DFT results

MgZr2O5 [Cmcm] | HSE06 | calculated band gap 6.04 eV
orthorhombic Cd$_4$Te$_3$Se [Pmm2, No. 25], nitrogen-for-selenium substitution ($\mathrm{N_{Se}}$) | a hydrogen-like model (on r²SCAN+rVV10's band mass) (remark: a hydrogen-like estimate) | acceptor CTL w.r.t. VBM 0.04 eV | min(E$_T$ − E$_V$, E$_C$ − E$_T$) for the deepest defect level 0.04 eV
Mg3CdO4 [Pmn21] | HSE06 | calculated band gap 3.73 eV
hexagonal intermetallic TbNiAl [P-62m, No. 189] | r2SCAN | modulus of rigidity 39 GPa | Young modulus 102 GPa
tetragonal K$_3$Cr(O$_2$)$_4$ [I-42m, No. 121] | HSE06 | heat of formation -1.09 eV per atom
face-centered cubic Os | r2SCAN | total magnetic moment per atom 0.00 μ_B/atom
tetragonal Hg$_4$Te$_2$SeS [I-4, No. 82] | r²SCAN+rVV10 | calculated band gap 0.00 eV
monoclinic ZnNi$_{2}$B [C2/m] | r²SCAN+rVV10 | cell volume per atom 9.8 Å³/atom